Simulation summary

At the PBEsol level, the (001) surface of MnFeGaAs (space group #4) (d_slab = 4.7 Å) shows a density of states within about 0.2 eV of the Fermi level of 0.567 states/eV per atom, a spin polarisation near the Fermi level of -33.08 % and a largest spin moment on one atom of 2.810 μB.
According to HSE06@PBE, Na3SbO4 (space group P2/c) has a calculated band gap of 4.0 eV.
At the PBEsol level, the (11-20) surface of ordered In0.6Ga0.2Al0.2As (space group #160) (d_slab = 6.3 Å) shows a mean distance to the nearest neighbour of 2.520 Å, a distance between the film's outermost nuclei of 4.865 Å and a shortest distance between two atoms of 2.429 Å.
According to LDA, the (100) surface of ordered Ga0.2Al0.8As (space group #44) (d_slab = 4.0 Å) has an electron affinity of 4.0 eV.
At the r2SCAN level, the (110) surface of Re2AlB2 (space group #65) (d_slab = 5.9 Å) shows a work function of 4.8 eV.
Measurements on Cs2O (R-3m) find an electron affinity of 0.6 eV. According to PBE0@PBE, the (11-20) surface of Cs2O (space group R-3m) (12.8 Å film) has an electron affinity of 1.0 eV.
According to HSE06@PBE, ordered Ba0.5Sr0.5ZrO3 (space group #123) has a calculated band gap of 5.1 eV.
At the PBE+D3(BJ) level, bromine on the sulfur site in ordered InTe0.5Se0.25S0.25 (space group #156) (site fraction 1/4) shows a substitution energy of 0.4 eV.
Experimentally, In (I4/mmm) has a mean surface energy of 0.6 J/m². According to optB88-vdW, the (110) surface of bcc In (d_slab = 13.5 Å) has a surface energy of 0.5 J/m².
At the HSE03 level, TiSi2O6 (space group C2) shows a calculated widest gap near the Fermi level of 5.625 eV and a calculated gap between filled and empty levels of 5.625 eV.
According to r2SCAN, YLuSiGeO7 (space group P1) has an energy of mixing from YLuGe2O7 and YLuSi2O7 in the C2 structure of 6.463 meV/atom.
According to r2SCAN, indium on the aluminum site in Cr3Si-type Nb3Al (site fraction 1/8) has a lattice constant a of 5.196 Å, a mean distance from the doped site to its 12 nearest neighbours of 2.972 Å and a change in volume per atom of 0.947 %.